crystal & symmetry & method & remark & net spin moment [μ_B/atom] \\
\hline
Ge3SiS8 & P21/m & optB86b-vdW & - & 0.00 \\
K3Na2AlGe2S8 & P1 & DFT-r2SCAN & - & 0.00 \\
K3Ba4AgHf4Ta4O24 & P-43m & DFT-r2SCAN & - & 0.00 \\
V2O5 & C2 & r2SCAN+rVV10 & - & 0.00 \\
MoO(SO$_4$) & P4/n, no. 85 & r2SCAN+U & the magnetic order is undecided & 0.00 \\
Zr$_6$Al$_3$BC$_7$ & R3m, no. 160 & DFT-r2SCAN & - & 0.00 \\
K$_2$NiF$_6$ & P6$_3$mc, no. 186 & DFT-r2SCAN & - & 0.00 \\
Ru3PdIn4 & Im-3m & r2SCAN+rVV10 & - & 0.00 \\
ordered In$_{0.5}$Ga$_{2.5}$S$_4$ & Cc, no. 9 & r2SCAN+rVV10 & - & 0.00 \\
Fe$_4$RuSi$_5$ & P4/mmm, no. 123 & DFT-r2SCAN & - & 0.00 \\
AlSn$_6$O$_8$ & F$\bar{4}$3m, no. 216 & DFT-r2SCAN & the magnetic order is undecided & 0.07 \\
K$_2$HfTe$_2$Cl & P$\bar{3}$m1, no. 164 & r2SCAN+rVV10 & the magnetic order is undecided & 0.03 \\
Sc$_5$As$_3$Te$_2$ & R$\bar{3}$m, no. 166 & DFT-r2SCAN & - & 0.00 \\
GaV(BO3)2 & R-3 & DFT-r2SCAN & - & 0.20 \\
CsVS$_2$ & I$\bar{4}$2d, no. 122 & DFT-r2SCAN & - & 0.50 \\
PbTiO$_3$ & P4$_1$22, no. 91 & DFT-HSE06 & - & 0.00 \\
BaCu$_2$GeTe$_4$ & P3$_1$21, no. 152 & r2SCAN+rVV10 & - & 0.00 \\
DyBiO3 & R3c & DFT-HSE06 & 4f moments left out & 0.00 \\
CsRbPbSnBi$_2$ & P2$_1$2$_1$2$_1$, no. 19 & DFT-r2SCAN & - & 0.00 \\
AgIn5S8 & F-43m & DFT-r2SCAN & - & 0.00 \\
TlCuO & I$\bar{4}$m2, no. 119 & r2SCAN+U & - & 0.00 \\
Bi$_2$Sn$_2$Te$_3$ & R$\bar{3}$m, no. 166 & rev-vdW-DF2 & - & 0.00 \\
TiTaW$_2$ & Fm$\bar{3}$m, no. 225 & DFT-r2SCAN & - & 0.00 \\
Mn2Co4GeSi & R-3m & DFT-r2SCAN & - & 1.25 \\